Computed values

| compound | space group | theory | near-Fermi-level density of states (DOS, window half-width ≈ 0.2 eV) [states/eV per atom] |
|---|---|---|---|
| tetragonal Zr₂TaCu₃ | No. 123 | LDA | 0.995 |